Mg$_{8}$Ag$_{2}$In (space group Imm2, orthorhombic), In-site Sn, 1 in 4 by HSE06 hybrid DFT -> substitutional energy -0.11 eV
tantalum disulphide (space group R$\bar{3}$m, rhombohedral), S-site Br (site 2 of 2), 1 in 16 by rVV10 -> substitutional energy 0.20 eV